Q: What does harmonic transition-state theory on rev-vdW-DF2 give for the reaction SiH2Cl2* → SiH2Cl* + Cl* on Ir(111) (remark: this method missed its lab check on barriers; it probably has a faster way to split; only an estimate, as no saddle converged; a reactant or product has no intact minimum)?
A: The log10 of the reverse reaction rate per site in s⁻¹ at unit coverages and 300 °C is 0.4.

Q: What does harmonic transition-state theory on optB88-vdW//rev-vdW-DF2 give for the reaction HCOOH* → CHOH* + O* on Mo(110) precovered with 5.3 Cl per nm² (1.12 nm² cell) (remark: the same calculation in rev-vdW-DF2 missed its lab check on clean surfaces' barriers; the barrier may be too high, as the path starts above the reactants' lowest state; the layer rearranges into a higher form than its reference, and a lower one may exist)?
A: The log10 of the reverse reaction rate per site in s⁻¹ at unit coverages and 300 °C is 1.1.

Q: What does harmonic transition-state theory on r2SCAN+rVV10//rev-vdW-DF2 give for Ta(CH3O)4(a) → Ta(CH3O)3(a) + CH3O(a) at the Si-terminated TaSi2(10-12) surface (remark: the same calculation in rev-vdW-DF2 missed its lab check on barriers; the surface itself rearranges)?
A: The log10 of the reverse reaction rate per site in s⁻¹ at unit coverages and 300 °C is 3.6.

Task: estimate the harmonic transition-state theory on optB88-vdW//rev-vdW-DF2 result for the surface dissociation step Ti(NH3)Cl3* + * → Ti(NH3)Cl2* + Cl* on N/Ti-terminated TiN(100) (remark: the same calculation in rev-vdW-DF2 missed its lab check on barriers; a lower minimum than the products' lies just after the saddle).
Answer: log10 of the reverse reaction rate per site in s⁻¹ at unit coverages and 300 °C 10.7

Task: estimate the harmonic transition-state theory on optB88-vdW//rev-vdW-DF2 result for the dissociation of SiH2Br2* into SiHBr2* and H* on Si-terminated hexagonal MoSi2(10-11) (remark: the same calculation in rev-vdW-DF2 missed its lab check on barriers; the surface itself rearranges; the saddle is mainly another motion than the bond's breaking; further bonds break past the saddle).
Answer: log10 of the reverse reaction rate per site in s⁻¹ at unit coverages and 300 °C 4.0

Q: What does harmonic transition-state theory on optB88-vdW//rev-vdW-DF2 give for Mo(NH)Cl3* → MoNCl3* + H* on the Mo/N-terminated β-Mo2N(001) surface (remark: the same calculation in rev-vdW-DF2 missed its lab check on barriers)?
A: The log10 of the reverse reaction rate per site in s⁻¹ at unit coverages and 300 °C is 3.0.

Task: estimate the harmonic transition-state theory on rev-vdW-DF2 result for the surface dissociation step SiCl3CH2CHCH2* + * → SiCl2CH2CHCH2* + Cl* on Co/Si-terminated CoSi(100) (remark: this method missed its lab check on barriers; DFT didn't follow the whole path).
Answer: log10 of the reverse reaction rate per site in s⁻¹ at unit coverages and 300 °C 0.2 and log10 of the fraction of gas-phase collisions with the surface that lead to reaction at 300 °C 0.0

Task: estimate the harmonic transition-state theory on RPBE//rev-vdW-DF2 result for cleavage of iodine from surface-bound SiF2I2, with SiF2I and I both staying adsorbed, on NbSi2(10-12) terminated by silicon (remark: the saddle is mainly another motion than the bond's breaking).
Answer: log10 of the reverse reaction rate per site in s⁻¹ at unit coverages and 300 °C -0.7 and log10 of the fraction of gas-phase collisions with the surface that lead to reaction at 300 °C -9.7